With optB88-vdW, we obtain for an As substitutional on Se (site 5 of 6) in monoclinic TaW3S2Se6 (space group Pm, no. 6) (substituted fraction x = 1/12) a density of states within about 0.4 eV of the Fermi level of 0.422 states/eV per atom.

With N12, we obtain for monoclinic Hf4Zr3N7 (space group C2/m, no. 12) a density of states within about 0.4 eV of the Fermi level of 0.327 states/eV per atom.

Calculations on a neutral Se interstitial in Pt5SSe9 (space group P3m1) (45-atom cell) with optB88-vdW (remark: doubtful) yield a density of states within about 0.4 eV of the Fermi level of 0.232 states/eV per atom.

With HSE06, we obtain for triclinic AuCuNi3Sn2 (space group P1, no. 1) a density of states within about 0.4 eV of the Fermi level of 0.427 states/eV per atom.

With SOGGA11, we obtain for La substituting for Y (15-fold site) in Y5Sb3 (space group P63/mcm) (1 in 20) a density of states within about 0.4 eV of the Fermi level of 0.839 states/eV per atom.

With PBEsol, we obtain for tetragonal W3P (space group I-42m, no. 121) a density of states within about 0.4 eV of the Fermi level of 0.596 states/eV per atom.

With PBEsol, we obtain for neutral interstitial B in orthorhombic Ta3Ru4Cu (space group Pmmm, no. 47) (supercell of 32 atoms) a density of states within about 0.4 eV of the Fermi level of 0.533 states/eV per atom.

Calculations on tetragonal Zr2AgSe4 (space group I4_1/amd, no. 141) with MVS yield a density of states within about 0.4 eV of the Fermi level of 0.440 states/eV per atom.